Calculated properties

Compound  Theory  Remark  Breaking Si-C bond distance at the TS [angstrom]  abs(ν_imag) at the TS, rigid slab [cm-1]  Bader charge on the adsorbate in the transition state (net) [e]  ΔZPE‡ (forward) [eV]
the reaction SiH(CH3)2* → SiHCH3* + CH3* on Pt(111)  rev-vdW-DF2  an earlier saddle may be higher; a reactant or product has no intact minimum; further bonds break past the saddle  2.72  37  1.05  -0.01